Calculated properties

With PBEsol on HSE06 geometries, we obtain for the magnesium–tantalum complex (Mg<sub>Hf</sub>–Ta<sub>Hf</sub>) in HfZrO<sub>4</sub> (Pc, no. 7) (polar orthorhombic phase, Hf and Zr in alternate (001) planes, charge -2, spin 1/2, about C1 symmetry, nucleus: O with 1 Ta at 2.01 Å and 2 Zr at 2.07 to 2.15 Å, 2.01 Å from the atom with the most spin) an isotropic ¹⁷O hyperfine constant A<sub>iso</sub> of 2.45 MHz, a uniaxial hyperfine constant b of the oxygen-17 nucleus (A∥ = a + 2b) of -2.02 MHz and an integrated spin magnetization in the atom's Voronoi volume of 0.021 electrons.
Calculations on SiMe3(NMe2) adsorbed on α-cristobalite SiO2(101) with 4.9 NH2 per nm² (coverage 0.61 per nm², intact) with r²SCAN+rVV10 (remark: not checked against measurements; the surface is metastable, as it has a lower form) yield an adsorption energy E<sub>ads</sub> (negative = exothermic) of -0.66 eV.
With PW6B95-D3(BJ)//ωB97X-D3(BJ), we obtain for the reactant complex of the gas-phase protolysis Ir(EtCp)(CO)2 + HCl → IrCl(CO)2 + EtCpH (singlet; EtCpH: 1-ethylcyclopentadiene) (remark: not checked against measurements) a H − H(separated reactants) at 298 K of -27.6 kJ mol⁻¹.
With harmonic transition-state theory on optB88-vdW//rev-vdW-DF2, we obtain for CH<sub>3</sub>OH(a) → CH<sub>3</sub>(a) + OH(a) on Ir(111) precovered with 7.8 × 10¹⁴ CO/cm² (periodic surface cell of 1.03 square nanometres) (remark: the same calculation in rev-vdW-DF2 missed its lab check on clean surfaces' barriers; the layer rearranges into a higher form than its reference, and a lower one may exist; a lower path, on which other bonds change too, may exist) a log10 k<sub>fwd</sub> (s⁻¹) at 200 °C of -9.5, a log10 k<sub>fwd</sub> (s⁻¹) at 300 °C of -5.6, a log10 k<sub>fwd</sub> (s⁻¹) at 400 °C of -2.8, a log10 k<sub>b</sub> (s⁻¹ per site, unit coverages) at 300 °C of -3.2 and a log10 of the reactive uptake coefficient at 300 °C, excluding site blocking by the layer of -18.9.
With LAK with a full core hole on r²SCAN geometries, we obtain for the mean spectrum of 8 random O atoms in reduced-density amorphous InGaZnO<sub>4</sub> (ρ = 5.53 g cm⁻³) (pristine, quenched model 7, 1 eV broadening, energies calibrated against the measured ZnO peak) (remark: not checked against measurements; a learned potential made the glass) a σ<sub>peak</sub> of the O K-edge absorption (single peak) of 0.97 Mb.
With LAK on r²SCAN geometries, we obtain for an O atom (bonded to 1 Ga and 3 Zn; 3.41 Å from the defect) at an O vacancy (charge +2; the missing O was bonded to 1 Ga and 2 Zn; nearest metals Zn at 1.8 Å, Ga at 1.9 Å, Zn at 2.2 Å, Ga at 3.1 Å and Zn at 3.4 Å) in a-Ga-Zn-O (cation ratio Ga:Zn = 1:2) (remark: such values missed their lab check; a learned potential made the glass; includes a lasting rearrangement of the glass) a ¹⁷O quadrupolar coupling constant C_Q of 3.09 MHz.
With PBEsol on HSE06 geometries, we obtain for the beryllium–lithium complex (Be<sub>Ga</sub>–Li<sub>Ga</sub>) in β-Ga<sub>2</sub>O<sub>3</sub> (charge 0, spin 1/2, on the Ga site with 4 O at a mean 1.84 Å and the Ga site with 4 O at a mean 1.84 Å, about C1 symmetry, nucleus: Ga with 4 O at 1.82 to 1.87 Å, 1.87 Å from the atom with the most spin) a ⁶⁹Ga nuclear quadrupole coupling eQV_zz/h of -18.6 MHz and an integrated spin magnetization in the atom's Voronoi volume of -0.002 electrons.
Calculations on a Ga atom (bonded to 1 H at 1.58 Å and 3 O at 1.88 to 1.93 Å; bonded to the added H; 0.2 Å into the β-Ga2O3 from the interface) at interstitial H (charge -1; 1.1 Å into the amorphous Al2O3 from the interface) in a stack of amorphous Al<sub>2</sub>O<sub>3</sub> film on a β-Ga<sub>2</sub>O<sub>3</sub>(-201) substrate with r²SCAN ΔSCF on HSE06 geometries (remark: atoms' shifts narrowly missed their lab check; one small model of the interface; the glass has partly ordered) yield a change in the same atom's Ga 2p binding energy on introducing the defect of -1.19 eV.
Calculations on Cu(acac)2 adsorbed on Al/Cu-terminated η2-CuAl(001) (axes b < c < a) (acac: acetylacetonate) with RPBE//rev-vdW-DF2 (remark: the same calculation in rev-vdW-DF2 missed its lab check on binding energies) yield a ΔG<sub>ads</sub> (harmonic approximation, 200 °C, 10 Pa) of -0.88 eV, a ΔG<sub>ads</sub> (harmonic approximation, 300 °C, 10 Pa) of -0.59 eV and a ΔG<sub>ads</sub> (harmonic approximation, 400 °C, 10 Pa) of -0.30 eV.
With LAK on r²SCAN geometries, we obtain for GaAlAs2 (P-4m2) with S on 1.56% of the As sites (3.4×10²⁰ cm⁻³) (ordered alloy, periodic array of neutral dopants, at the undoped r2SCAN lattice, no spin-orbit coupling) (remark: not checked against measurements) a number of delocalised electrons contributed per dopant of 1.
Calculations on an O vacancy with added 2 H near the interface of Al2O3 on As-terminated In0.5Ga0.5As(001) (1.0 Å into the amorphous Al2O3 from interface 1, the upper As-terminated (001) face of In0.5Ga0.5As against Al2O3) with HSE06 hybrid DFT (remark: one site in one model; includes a wider rearrangement of the stack; not checked against measurements) yield an energy change upon passivation, with atoms supplied by or released as H<sub>2</sub> molecules and the Fermi energy at the center of the In<sub>0.5</sub>Ga<sub>0.5</sub>As bandgap (negative when exothermic) of 0.14 eV.
With HSE06 on r²SCAN geometries, we obtain for an O atom (bonded to 2 In and 1 Ga at 1.83 to 2.23 Å) in a-In-Ga-O (cation ratio In:Ga = 2:1) (defect-free, melt-quenched sample 7) (remark: such values missed their lab check; a learned potential made the glass) a ¹⁷O quadrupolar coupling constant C_Q of 5.62 MHz.
Calculations on a tantalum interstitial defect (Ta<sub>i</sub>) in beta-Si<sub>3</sub>N<sub>4</sub> (P6<sub>3</sub>/m, no. 176) (μ<sub>tot</sub>(q = +2) = 3 μB, μ<sub>tot</sub>(q = +1) = 2 μB) with HISS (remark: such values missed their lab check) yield a relaxation energy in charge state +2, from the equilibrium geometry of charge state +1 of 0.67 eV, a HR factor, q = +2, starting at the q = +1 geometry of 8.5, a ħΩ (charge +2, +2/+1 configuration coordinate) of 67 meV, a relaxation energy in charge state +1, from the equilibrium geometry of charge state +2 of 0.61 eV, a HR factor, q = +1, starting at the q = +2 geometry of 8.0 and a ħΩ (charge +1, +2/+1 configuration coordinate) of 63 meV.
Calculations on m-HfO<sub>2</sub> (space group P21/c) with substitutional Y at 3.12% of cation sites and H at 1.56% of anion sites (zero stress, one Hf<sub>31</sub>YO<sub>63</sub>H special quasirandom structure (SQS)) with GGA-PBEsol (remark: not checked against measurements) yield an energy referenced to the polar Pca21 structure of -57.1 meV per formula unit.
Calculations on the boron–boron complex (B<sub>Si</sub>–B<sub>Si</sub>) in zinc-blende SiC (3C polytype, charge -1, spin 1/2, about Cs symmetry, nucleus: Si with 4 C at 1.88 to 1.90 Å, 4.92 Å from the atom with the most spin, mean of 2 alike) with r²SCAN on HSE06 geometries (remark: the isotropic part lacks core polarization) yield a Fermi-contact hyperfine coupling a for silicon-29 of -10.9 MHz and an anisotropic ²⁹Si hyperfine constant b (A∥ = a + 2b) of -2.25 MHz.
With r²SCAN+rVV10//rev-vdW-DF2, we obtain for dissociation of adsorbed SiH<sub>2</sub>I<sub>2</sub> into SiH<sub>2</sub>I* and I* on the Ru/Si-terminated (110) surface of CsCl-type RuSi at a Cl precoverage of 7.2 nm⁻² (periodic surface cell of 0.97 square nanometres) (remark: not checked against measurements; the layer rearranges into a higher form than its reference, and a lower one may exist; an adsorbed state may be short-lived; the surface itself rearranges) an energy change of the surface reaction, each species adsorbed on its own of -0.47 eV.
Calculations on a lead substitutional on zinc (Pb<sub>Zn</sub>) in ZnO (charge +1, spin 1/2, about C3v symmetry, nucleus: Pb with 4 O at 2.17 to 2.19 Å, part of the defect and with the most spin) with DD-PBE0 on HSE06 geometries (remark: the isotropic part lacks core polarization) yield an A<sub>iso</sub>(²⁰⁷Pb) of 26230 MHz and a b for ²⁰⁷Pb (A∥ = a + 2b) of 2.56 MHz.
With HISS, we obtain for the boron–nitrogen complex (B<sub>Ge</sub>–N<sub>Ge</sub>) in Ge (μ<sub>tot</sub>(q = 0) = 0 μB, μ<sub>tot</sub>(q = -1) = 1 μB) (remark: the pair isn't bound at some charges; such values missed their lab check) an E<sub>em</sub> for electron capture at q = 0 (vertical, if radiative) of 0.20 eV, an optical ionization energy (vertical) for electron detrapping from charge -1 of 0.39 eV, an E<sub>em</sub> for hole capture at q = -1 (vertical, if radiative) of 0.67 eV and an E<sub>opt</sub> (vertical), hole photoionization to the valence band from charge 0 of 0.86 eV.
With r²SCAN+rVV10, we obtain for polar orthorhombic Hf<sub>0.5</sub>Zr<sub>0.5</sub>O<sub>2</sub> (space group 29) with cation-site Sr at 3.12% and compensating O vacancies on 1.56% of the O sublattice ((001) film, 0% biaxial strain, Zr<sub>16</sub>Hf<sub>15</sub>SrO<sub>63</sub> SQS cell, homogeneous polarization switching via the tetragonal phase) (remark: this method missed its lab check; real films switch at far lower fields) an intrinsic coercive field for forward switching, from the steepest slope of the energy path of 11.7 MV/cm and an intrinsic E<sub>c</sub> from the steepest slope of the path (backward) of 8.0 MV/cm.
With r2SCAN meta-GGA, we obtain for a Zn atom (bonded to 4 O at 1.90 to 2.13 Å) in amorphous In-Ga-Zn oxide (In:Ga:Zn = 1:3:6) (defect-free, quenched sample 6) (remark: such values missed their lab check; a learned potential made the glass) a ⁶⁷Zn quadrupole coupling C_Q (eQV_zz/h) of -24.8 MHz and an asymmetry parameter of the nuclear quadrupole interaction of 0.88.
Calculations on the dissociation of adsorbed N<sub>2</sub>O into adsorbed NO and N on the Rh(111) surface precovered with 1.9 MeCp ligands per nm² (periodic surface cell of 1.57 square nanometres) with harmonic transition-state theory on rev-vdW-DF2 (remark: this method missed its lab check on clean surfaces' barriers) yield a log10 k<sub>fwd</sub> (s⁻¹) at 200 °C of 9.3, a log10 k<sub>fwd</sub> (s⁻¹) at 300 °C of 9.9, a log10 k<sub>fwd</sub> (s⁻¹) at 400 °C of 10.3, a log10 k<sub>b</sub> (s⁻¹ per site, unit coverages) at 300 °C of -5.3 and a log10 of the reactive uptake coefficient at 300 °C, excluding site blocking by the layer of -0.1.
Calculations on an O vacancy with added 2 F near the interface of amorphous SiO2 on monolayer MoS2 (1.8 Å into the amorphous SiO2 from interface 1) with HSE06+D3(BJ) (remark: one site in one model) yield a net spin polarization N↑ − N↓ in charge state 0 of 0.00 μB.
With RPBE//rev-vdW-DF2, we obtain for the reaction H2* → 2 H* on Co/Si-terminated CoSi(100) precovered with 8.5 Cl per nm² (1.17 nm² cell) (remark: the surface itself rearranges; any barrier to entering the layer is left out) a transition-state energy relative to the gas-phase reactant of 0.42 eV.
With PBEsol on HSE06 geometries, we obtain for B on Ga's site next to Mg on Ga's site in wurtzite GaN (P63mc) (charge 0, spin 1/2, about C1 symmetry, nucleus: Mg with 4 N at 2.03 to 2.13 Å, part of the defect, 3.81 Å from the atom with the most spin) an e²qQ/h for ²⁵Mg of 4.46 MHz and an integrated spin magnetization in the atom's Voronoi volume of 0.000 electrons.